Q: What does r2SCAN+U shifted to the HSE06 gap give for alpha-CoV2O6 (space group C2/m)?
A: The direct optical absorption onset E_onset at 1 μm⁻¹ is 3.25 eV, the calculated absorption onset relative to the band gap is 0.02 eV, the direct optical absorption onset E_onset at 10 μm⁻¹ is 3.44 eV, the direct-transition absorption coefficient α(589 nm) is 0.00 per μm and the ideal solar cell efficiency for a 0.5 μm thick absorber with direct absorption only is 2.5 %.

Q: What does r2SCAN+rVV10 shifted to the HSE06 gap give for Sr2PbS3 (space group Immm, No. 71)?
A: The direct optical absorption onset E_onset at 1 μm⁻¹ is 2.94 eV, the calculated absorption onset relative to the band gap is 0.08 eV, the direct optical absorption onset E_onset at 10 μm⁻¹ is 3.00 eV, the direct-transition absorption coefficient α(589 nm) is 0.00 per μm and the ideal solar cell efficiency for a 0.5 μm thick absorber with direct absorption only is 5.1 %.

Task: estimate the r2SCAN+U+rVV10 shifted to the HSE06 gap result for K2Cu2MnBr6 (space group C2/m, No. 12).
Answer: direct optical absorption onset E_onset at 1 μm⁻¹ 3.24 eV, calculated absorption onset relative to the band gap 0.21 eV, direct optical absorption onset E_onset at 10 μm⁻¹ 3.88 eV, direct-transition absorption coefficient α(589 nm) 0.00 per μm and ideal solar cell efficiency for a 0.5 μm thick absorber with direct absorption only 2.4 %

Q: What does r2SCAN shifted to the HSE06 gap give for TlAlSiO4 (space group Pnma, No. 62)?
A: The direct optical absorption onset E_onset at 1 μm⁻¹ is 5.41 eV, the calculated absorption onset relative to the band gap is 0.59 eV, the direct optical absorption onset E_onset at 10 μm⁻¹ is 5.90 eV, the direct-transition absorption coefficient α(589 nm) is 0.00 per μm and the ideal solar cell efficiency for a 0.5 μm thick absorber with direct absorption only is 0.0 %.

Q: What does r2SCAN+rVV10 shifted to the HSE06 gap give for C6H20N4Si (space group P-1, No. 2)?
A: The direct optical absorption onset E_onset at 1 μm⁻¹ is 5.61 eV, the calculated absorption onset relative to the band gap is 0.48 eV, the direct optical absorption onset E_onset at 10 μm⁻¹ is 6.75 eV, the direct-transition absorption coefficient α(589 nm) is 0.00 per μm and the ideal solar cell efficiency for a 0.5 μm thick absorber with direct absorption only is 0.0 %.

Task: estimate the r2SCAN shifted to the HSE06 gap result for KTaN2 (space group I-42d, No. 122).
Answer: direct optical absorption onset E_onset at 1 μm⁻¹ 3.75 eV, calculated absorption onset relative to the band gap 0.07 eV, direct optical absorption onset E_onset at 10 μm⁻¹ 4.00 eV, direct-transition absorption coefficient α(589 nm) 0.00 per μm and ideal solar cell efficiency for a 0.5 μm thick absorber with direct absorption only 0.4 %

Q: What does r2SCAN+rVV10 shifted to the HSE06 gap give for C20H24Cl4N6Zn2 (space group P-1)?
A: The direct optical absorption onset E_onset at 1 μm⁻¹ is 3.80 eV, the calculated absorption onset relative to the band gap is 0.03 eV, the direct optical absorption onset E_onset at 10 μm⁻¹ is 3.87 eV, the direct-transition absorption coefficient α(589 nm) is 0.00 per μm and the ideal solar cell efficiency for a 0.5 μm thick absorber with direct absorption only is 0.3 %.

Q: What does r2SCAN shifted to the HSE06 gap give for KLiSeF6 (space group P312, No. 149)?
A: The direct optical absorption onset E_onset at 1 μm⁻¹ is 5.81 eV, the calculated absorption onset relative to the band gap is 0.14 eV, the direct optical absorption onset E_onset at 10 μm⁻¹ is 5.93 eV, the direct-transition absorption coefficient α(589 nm) is 0.00 per μm and the ideal solar cell efficiency for a 0.5 μm thick absorber with direct absorption only is 0.0 %.

Q: What does r2SCAN shifted to the HSE06 gap give for β-Ca3Al2N4?
A: The direct optical absorption onset E_onset at 1 μm⁻¹ is 4.08 eV, the calculated absorption onset relative to the band gap is 0.33 eV, the direct optical absorption onset E_onset at 10 μm⁻¹ is 4.57 eV, the direct-transition absorption coefficient α(589 nm) is 0.00 per μm and the ideal solar cell efficiency for a 0.5 μm thick absorber with direct absorption only is 0.0 %.

Q: What does r2SCAN shifted to the HSE06 gap give for NaTm(SeO4)2 (space group P-1, No. 2) (remark: 4f levels left out)?
A: The direct optical absorption onset E_onset at 1 μm⁻¹ is 6.22 eV, the calculated absorption onset relative to the band gap is 0.59 eV, the direct optical absorption onset E_onset at 10 μm⁻¹ is 6.81 eV, the direct-transition absorption coefficient α(589 nm) is 0.00 per μm and the ideal solar cell efficiency for a 0.5 μm thick absorber with direct absorption only is 0.0 %.

Task: estimate the r2SCAN+rVV10 shifted to the HSE06 gap result for Tl2Mg3Br8 (space group C2/m, No. 12).
Answer: direct optical absorption onset E_onset at 1 μm⁻¹ 4.70 eV, calculated absorption onset relative to the band gap 0.08 eV, direct optical absorption onset E_onset at 10 μm⁻¹ 4.95 eV, direct-transition absorption coefficient α(589 nm) 0.00 per μm and ideal solar cell efficiency for a 0.5 μm thick absorber with direct absorption only 0.0 %

Task: estimate the r2SCAN+rVV10 shifted to the HSE06 gap result for C7H12AgNO3S (space group C2, No. 5).
Answer: direct optical absorption onset E_onset at 1 μm⁻¹ 4.64 eV, calculated absorption onset relative to the band gap 0.03 eV, direct optical absorption onset E_onset at 10 μm⁻¹ 5.69 eV, direct-transition absorption coefficient α(589 nm) 0.00 per μm and ideal solar cell efficiency for a 0.5 μm thick absorber with direct absorption only 0.0 %

Q: What does r2SCAN+rVV10 shifted to the HSE06 gap give for Y2Te5O13 (space group P-1, No. 2)?
A: The direct optical absorption onset E_onset at 1 μm⁻¹ is 4.29 eV, the calculated absorption onset relative to the band gap is 0.09 eV, the direct optical absorption onset E_onset at 10 μm⁻¹ is 4.49 eV, the direct-transition absorption coefficient α(589 nm) is 0.00 per μm and the ideal solar cell efficiency for a 0.5 μm thick absorber with direct absorption only is 0.0 %.

Q: What does r2SCAN+rVV10 shifted to the HSE06 gap give for CsRbIn2Br8 (space group I-4, No. 82)?
A: The direct optical absorption onset E_onset at 1 μm⁻¹ is 4.15 eV, the calculated absorption onset relative to the band gap is 0.04 eV, the direct optical absorption onset E_onset at 10 μm⁻¹ is 4.62 eV, the direct-transition absorption coefficient α(589 nm) is 0.00 per μm and the ideal solar cell efficiency for a 0.5 μm thick absorber with direct absorption only is 0.0 %.

Task: estimate the r2SCAN+rVV10 shifted to the HSE06 gap result for α-hafnium molybdate.
Answer: direct optical absorption onset E_onset at 1 μm⁻¹ 4.77 eV, calculated absorption onset relative to the band gap 0.10 eV, direct optical absorption onset E_onset at 10 μm⁻¹ 5.11 eV, direct-transition absorption coefficient α(589 nm) 0.00 per μm and ideal solar cell efficiency for a 0.5 μm thick absorber with direct absorption only 0.0 %

Q: What does r2SCAN+rVV10 shifted to the HSE06 gap give for C24H35I2NO5 (space group P1, No. 1)?
A: The direct optical absorption onset E_onset at 1 μm⁻¹ is 4.45 eV, the calculated absorption onset relative to the band gap is 0.01 eV, the direct optical absorption onset E_onset at 10 μm⁻¹ is 4.48 eV, the direct-transition absorption coefficient α(589 nm) is 0.00 per μm and the ideal solar cell efficiency for a 0.5 μm thick absorber with direct absorption only is 0.0 %.

Task: estimate the r2SCAN+rVV10 shifted to the HSE06 gap result for C12H12NaO12Tb (space group C2221, No. 20) (remark: 4f levels left out).
Answer: direct optical absorption onset E_onset at 1 μm⁻¹ 4.48 eV, calculated absorption onset relative to the band gap 0.71 eV, direct optical absorption onset E_onset at 10 μm⁻¹ 4.52 eV, direct-transition absorption coefficient α(589 nm) 0.00 per μm and ideal solar cell efficiency for a 0.5 μm thick absorber with direct absorption only 0.0 %

Task: estimate the r2SCAN+rVV10 shifted to the HSE06 gap result for (NH4)2H2P2O6 (space group Pccn, No. 56).
Answer: direct optical absorption onset E_onset at 1 μm⁻¹ 7.15 eV, calculated absorption onset relative to the band gap 0.37 eV, direct optical absorption onset E_onset at 10 μm⁻¹ 7.56 eV, direct-transition absorption coefficient α(589 nm) 0.00 per μm and ideal solar cell efficiency for a 0.5 μm thick absorber with direct absorption only 0.0 %

Task: estimate the r2SCAN shifted to the HSE06 gap result for SrLaNpO6 (space group P-31c, No. 163).
Answer: direct optical absorption onset E_onset at 1 μm⁻¹ 3.42 eV, calculated absorption onset relative to the band gap 0.42 eV, direct optical absorption onset E_onset at 10 μm⁻¹ 4.17 eV, direct-transition absorption coefficient α(589 nm) 0.00 per μm and ideal solar cell efficiency for a 0.5 μm thick absorber with direct absorption only 1.9 %

Task: estimate the r2SCAN+U+rVV10 shifted to the HSE06 gap result for MgMnSnCl6 (space group P-31c, No. 163).
Answer: direct optical absorption onset E_onset at 1 μm⁻¹ 4.19 eV, calculated absorption onset relative to the band gap 0.03 eV, direct optical absorption onset E_onset at 10 μm⁻¹ 4.39 eV, direct-transition absorption coefficient α(589 nm) 0.00 per μm and ideal solar cell efficiency for a 0.5 μm thick absorber with direct absorption only 0.0 %

Q: What does r2SCAN+rVV10 shifted to the HSE06 gap give for C6H2F4 (tetrafluorobenzene) (space group P21/c, No. 14)?
A: The direct optical absorption onset E_onset at 1 μm⁻¹ is 5.33 eV, the calculated absorption onset relative to the band gap is 0.39 eV, the direct optical absorption onset E_onset at 10 μm⁻¹ is 5.36 eV, the direct-transition absorption coefficient α(589 nm) is 0.00 per μm and the ideal solar cell efficiency for a 0.5 μm thick absorber with direct absorption only is 0.0 %.

Task: estimate the r2SCAN+U shifted to the HSE06 gap result for LiUIBr4 (space group C2/m, No. 12).
Answer: direct optical absorption onset E_onset at 1 μm⁻¹ 3.02 eV, calculated absorption onset relative to the band gap 0.26 eV, direct optical absorption onset E_onset at 10 μm⁻¹ 3.59 eV, direct-transition absorption coefficient α(589 nm) 0.00 per μm and ideal solar cell efficiency for a 0.5 μm thick absorber with direct absorption only 4.2 %

Q: What does r2SCAN shifted to the HSE06 gap give for RbNa5Be8O11 (space group P-1, No. 2)?
A: The direct optical absorption onset E_onset at 1 μm⁻¹ is 5.83 eV, the calculated absorption onset relative to the band gap is 0.29 eV, the direct optical absorption onset E_onset at 10 μm⁻¹ is 7.55 eV, the direct-transition absorption coefficient α(589 nm) is 0.00 per μm and the ideal solar cell efficiency for a 0.5 μm thick absorber with direct absorption only is 0.0 %.

Q: What does r2SCAN+rVV10 shifted to the HSE06 gap give for CsSrLaBr6 (space group P-31c, No. 163)?
A: The direct optical absorption onset E_onset at 1 μm⁻¹ is 5.94 eV, the calculated absorption onset relative to the band gap is 0.06 eV, the direct optical absorption onset E_onset at 10 μm⁻¹ is 6.02 eV, the direct-transition absorption coefficient α(589 nm) is 0.00 per μm and the ideal solar cell efficiency for a 0.5 μm thick absorber with direct absorption only is 0.0 %.

Q: What does r2SCAN shifted to the HSE06 gap give for Dy2W3O12 (dysprosium(III) tungstate) (space group C2/c, No. 15) (remark: 4f levels left out)?
A: The direct optical absorption onset E_onset at 1 μm⁻¹ is 5.46 eV, the calculated absorption onset relative to the band gap is 0.21 eV, the direct optical absorption onset E_onset at 10 μm⁻¹ is 5.62 eV, the direct-transition absorption coefficient α(589 nm) is 0.00 per μm and the ideal solar cell efficiency for a 0.5 μm thick absorber with direct absorption only is 0.0 %.

Task: estimate the r2SCAN shifted to the HSE06 gap result for TlS2IO8 (space group C2/m).
Answer: direct optical absorption onset E_onset at 1 μm⁻¹ 4.22 eV, calculated absorption onset relative to the band gap 0.23 eV, direct optical absorption onset E_onset at 10 μm⁻¹ 4.38 eV, direct-transition absorption coefficient α(589 nm) 0.00 per μm and ideal solar cell efficiency for a 0.5 μm thick absorber with direct absorption only 0.0 %

Q: What does r2SCAN+rVV10 shifted to the HSE06 gap give for PdC10N2H10Cl2 (space group P-1, No. 2)?
A: The direct optical absorption onset E_onset at 1 μm⁻¹ is 4.15 eV, the calculated absorption onset relative to the band gap is 0.06 eV, the direct optical absorption onset E_onset at 10 μm⁻¹ is 4.69 eV, the direct-transition absorption coefficient α(589 nm) is 0.00 per μm and the ideal solar cell efficiency for a 0.5 μm thick absorber with direct absorption only is 0.0 %.

Q: What does r2SCAN shifted to the HSE06 gap give for KScO2 (space group R-3m, No. 166)?
A: The direct optical absorption onset E_onset at 1 μm⁻¹ is 5.89 eV, the calculated absorption onset relative to the band gap is 0.53 eV, the direct optical absorption onset E_onset at 10 μm⁻¹ is 6.07 eV, the direct-transition absorption coefficient α(589 nm) is 0.00 per μm and the ideal solar cell efficiency for a 0.5 μm thick absorber with direct absorption only is 0.0 %.

Q: What does r2SCAN+rVV10 shifted to the HSE06 gap give for Ga(NH3)3F3 (space group P21/c)?
A: The direct optical absorption onset E_onset at 1 μm⁻¹ is 7.79 eV, the calculated absorption onset relative to the band gap is 0.77 eV, the direct optical absorption onset E_onset at 10 μm⁻¹ is 8.54 eV, the direct-transition absorption coefficient α(589 nm) is 0.00 per μm and the ideal solar cell efficiency for a 0.5 μm thick absorber with direct absorption only is 0.0 %.

Task: estimate the r2SCAN+U shifted to the HSE06 gap result for Ga4Cr2O9 (space group P-3c1, No. 165).
Answer: direct optical absorption onset E_onset at 1 μm⁻¹ 5.05 eV, calculated absorption onset relative to the band gap 0.14 eV, direct optical absorption onset E_onset at 10 μm⁻¹ 5.24 eV, direct-transition absorption coefficient α(589 nm) 0.00 per μm and ideal solar cell efficiency for a 0.5 μm thick absorber with direct absorption only 0.0 %

Q: What does r2SCAN+rVV10 shifted to the HSE06 gap give for C14H8N2O8 (space group P-1, No. 2)?
A: The direct optical absorption onset E_onset at 1 μm⁻¹ is 3.70 eV, the calculated absorption onset relative to the band gap is 0.17 eV, the direct optical absorption onset E_onset at 10 μm⁻¹ is 4.18 eV, the direct-transition absorption coefficient α(589 nm) is 0.00 per μm and the ideal solar cell efficiency for a 0.5 μm thick absorber with direct absorption only is 0.6 %.

Q: What does r2SCAN shifted to the HSE06 gap give for Lu2TiO5 (space group Pnma, No. 62)?
A: The direct optical absorption onset E_onset at 1 μm⁻¹ is 5.34 eV, the calculated absorption onset relative to the band gap is 0.24 eV, the direct optical absorption onset E_onset at 10 μm⁻¹ is 5.51 eV, the direct-transition absorption coefficient α(589 nm) is 0.00 per μm and the ideal solar cell efficiency for a 0.5 μm thick absorber with direct absorption only is 0.0 %.